Simulation summary

Pt₂Cu₃ [C2/m] was studied in r2SCAN, where its average of the 12 shortest interatomic distances from the Pt site equals 2.657 Å. V₃IrPt₂ [C2/m] was studied in r2SCAN, where its average of the 12 shortest interatomic distances from the Pt site equals 2.699 Å.